Task: estimate the DFT-r2SCAN result for cleavage fracture on a (111) plane decorated with Se_Rh substitutional defects in Rh in Fm-3m (Se coverage 4.0 atoms nm⁻² or 1 per 4 primitive 1×1 cells of the plane, no net cell charge, cut through a 2.19 Å interlayer gap, Se embedded in the bulk before separation) (remark: r2SCAN probably overstates the clean faces' magnetism).
Answer: q_Bader(Se) 0.01 e, closest Se-Rh contact 2.472 Å and length increase ΔL perpendicular to the sheet 0.10 Å

Q: What does r²SCAN with HSE06 band edges give for the titanium interstitial in InAl3P4 in P-43m (alloy with ordered site occupancies) (remark: a lower state may be missing; a charge may not be stable; a further charge may be stable)?
A: The highest stable charge state is 4 e and the minimum stable charge state is -1 e.

Q: What does ωB97M-V/C-PCM//B3LYP-D4 give for the cleavage of the Si–N bond of the silicon nitride cluster model Si(NH2)3-NH2 by HF in aqueous solution (associative pathway, 4 additional explicit waters, etchant concentration 1 mol/L) (remark: this method missed its lab check; the change with temperature is unreliable; ωB97M-V's Si-N barriers are far below those from measured etch rates)?
A: The log10 of the per-bond transition state theory rate in s⁻¹ at 80 °C in 1 M etchant is 7.9.

Q: What does r²SCAN + T-matrix and Boltzmann transport give for molybdenum substituting for aluminum in w-AlN (1 × 10^20 defects per cm^3, each with charge -1 and 4 unpaired electrons, no scattering by free carriers, mean over crystal directions) (remark: this method missed its lab check on dopants that give free carriers; the defect's scattering is probably a little low; leaves out scattering by the defect's spin or reorientation; rough, as an atom is too loosely held to be harmonic)?
A: The lattice thermal conductivity at 300 K with a boundary scattering length of 20 nm is 27.6 W m-1 K-1, the lattice thermal conductivity at 300 K with a boundary scattering length of 100 nm is 54.2 W m-1 K-1 and the lattice thermal conductivity at 300 K with a boundary scattering length of 1000 nm is 77.8 W m-1 K-1.

Task: estimate the HISS result for a Si dangling bond (backed by three O) with Al in place of the Si near the interface of SiO2 on Si0.75Ge0.25(110) strained to Si (4.3 Å into the a-SiO2 from interface 2) (remark: one site in one model; shallow levels aren't counted).
Answer: sole stable charge state within the Si0.75Ge0.25 band gap 0.00 e

Task: estimate the DFT-r2SCAN result for an O atom (bonded to 4 In; 3.55 Å from the defect) at two interstitial H from a split H2 (charge 0; as one H on metal and a hydroxyl; the metals nearest to either H are In at 1.9 Å, In at 2.0 Å, In at 2.5 Å, In at 2.6 Å and In at 2.7 Å) in a-In–Ga–Zn–O with cation ratio In:Ga:Zn = 10:1:1 (remark: such values missed their lab check; a learned potential made the glass).
Answer: NQCC C_Q for ¹⁷O 1.79 MHz and η (EFG) 0.26

Task: estimate the DD-RSH-CAM result for interstitial B in ZrSiO4 in I41/amd (remark: a lower state may be missing; this method missed its lab check).
Answer: transition level (+3/+1) above Ev 5.56 eV, transition level (+3/+1) below Ec 2.43 eV, transition level (+1/−1) above Ev 6.11 eV, transition level (+1/−1) below Ec 1.89 eV, transition level (−1/−3) above Ev 6.75 eV and transition level (−1/−3) below Ec 1.25 eV

Q: What does DFT-r2SCAN give for dissolved Rh in TaN in P-6m2 (rich limits set by the pure elements or spontaneous vacancies, ignoring other compounds) (remark: this method missed its lab check)?
A: The equilibrium Ea for Ta-vacancy-assisted diffusion from the ground-state site, Ta-rich is 6.13 eV, the Q (V_N mechanism, equilibrium, Ta-rich, from the most stable site) is 8.84 eV, the Q (V_Ta mechanism, equilibrium, N-rich, from the most stable site) is 3.48 eV and the equilibrium Ea for N-vacancy-assisted diffusion from the ground-state site, N-rich is 16.80 eV.